First-principles data

rev-vdW-DF2 gives the fragmentation of surface-bound Ni(CO)4 into surface-bound Ni(CO)3 and CO on silicon-terminated NiSi2(111) with 15.6 predeposited silicon atoms per square nanometer (1.15 nm² cell) a length of the breaking Ni-C bond in the transition state of 2.02 Å, an imaginary frequency of the transition state (magnitude, rigid slab) of 14 1/cm, a net Bader charge on the adsorbate in the activated complex of -0.48 e and a ZPE correction to E_a,fwd of -0.03 eV.

rev-vdW-DF2 gives the reaction Ni(tmeda)(C2H5)Cl* + H* → Ni(tmeda)Cl* + C2H6* on Al-terminated Ni2Al3(10-11) (tmeda: tetramethylethylenediamine) a length of the breaking Ni-C bond in the transition state of 2.95 Å, a carbon-hydrogen distance in the activated complex (bond being formed) of 1.60 Å, an imaginary frequency of the transition state (magnitude, rigid slab) of 1225 1/cm, a net Bader charge on the adsorbate in the activated complex of -2.82 e and a ZPE correction to E_a,fwd of -0.05 eV.

rev-vdW-DF2 gives Ni(cyclo[CCHCHCHCH])* → Ni* + cyclo[CCHCHCHCH]* on Al-terminated NiAl(100) (remark: the saddle has no imaginary mode on a rigid slab) a length of the breaking Ni-C bond in the transition state of 2.77 Å, a net Bader charge on the adsorbate in the activated complex of -2.90 e and a ZPE correction to E_a,fwd of 0.01 eV.